Simulation summary

| compound | symmetry | theory | result |
|---|---|---|---|
| rhombohedral Ag4CrNi3O8 (silver chromium nickel oxide) | R-3m | PBE+U | net magnetization 0.38 μ_B/atom |
| Sb3Se3O | P63/m | HSE06 | theoretical energy band gap 0.00 eV |